clean La$_{2}$O$_{3}$(0001) (hexagonal polymorph), etch step HF(g) → F (on 1 La) + H (on 1 O) (HF splitting its H-F bond, starting over La and O), simulation box with 1.20 nm² in-plane area by r²SCAN+rVV10 => ZPE(product) − ZPE(separated reactants) 0.10 eV
surface decomposition of COOH* to CO$_{2}$* + H* on the Al termination of Ni$_{2}$Al$_{3}$(10$\bar{1}$1) by rev-vdW-DF2 (remark: not checked against measurements) => reaction energy with each species adsorbed separately -0.83 eV
hydroxylated α-Al2O3(0001), with 5.1 terminal OH and 5.1 bridging OH per nm², recoil ejection of OH from the surface, OH launched as a whole along the outward normal, its O having 1 bond to surface Al and lying 0.61 Å below the outermost atom, 1.37 nm² surface cell, T = 0 K by r²SCAN+rVV10 on r²SCAN geometries (remark: not checked against measurements) => energy to remove a neutral OH fragment to infinity without any relaxation 5.97 eV
excess Bi atom in non-crystalline La$_{2}$O$_{3}$, charge state +5, ground-state site in each structural model, averaged over models by r²SCAN (remark: a learned potential made the glass; charge or spin leaves the guest in some cells) => QTAIM charge of Bi 2.22 e, total magnetic moment 0.0 μB
initially bare cubic TaN(100), after replacing 10.4 N per nm² by 2 O each, removal of one surface atom as TaO2(g), 0.77 nm² cell by rev-vdW-DF2//r²SCAN+rVV10 (remark: not checked against measurements; a rebuilt layer, which a real surface needn't reach; an upper bound; r2SCAN+rVV10's magnetism here may be an artefact; the slab may be too thin; the starting surface has a lower form) => lowest-energy removal cost among the sites examined, any ligands taken off the surface 6.45 eV
clean Co(0001), Br atom (bonded to 3 Co of the surface; one of 2 alike) of reacted Br2 (split into 2 × Br (on Co)), adsorption density 1.19 nm⁻² by r²SCAN on r²SCAN+rVV10 geometries (remark: other products may be lower) => net Bader charge of the bromine atom in the ground state -0.44 e, Bader charge on Br in the core-hole state, including the charge of the hole 0.01 e, adsorbate Bader electron gain in the core-hole state (overstates charge transfer) 0.58
Σ3 (111)/[1$\bar{1}$0] symmetric tilt boundary in face-centred cubic Ag, T = 0 K, tension along the boundary normal with fixed in-plane cell, 12-site bicrystal 2.9 Å wide at its narrowest, 14 Å boundary separation, cutoff 450 eV, ε referenced to the clean bicrystal's length by r²SCAN => distance between the Ag–Ag neighbours stretched most by the load at 0% strain 2.90 Å, maximum void radius (center to nearest nucleus) at 0% strain 2.0 Å
4H-SiC, W interstitial defect, 4H polytype, charge +4, atom: W with 6 C at 1.87 to 2.67 Å and 5 Si at 2.26 to 2.49 Å, part of the defect by r²SCAN => net Bader charge on W in the ground state 1.06 e